Computed values

Compound & System & Functional & Remark & Stress-form piezoelectric constant (e33) [C/m²] & Stress-form piezoelectric constant (e31) [C/m²] & Stress-form piezoelectric constant (e15) [C/m²] & Piezoelectric stress constant e$_{31}$,f of a clamped thin film [C/m²] \\
\hline
Be/Ge co-substituted wurtzite AlN with cation-site fractions of 12.5% Be and 12.5% Ge & stress-free, Al$_{36}$Be$_{6}$Ge$_{6}$N$_{48}$ SQS supercell, one configuration, monodomain & GGA-PBEsol & not checked against measurements & 1.37 & -0.55 & -0.31 & -0.94 \\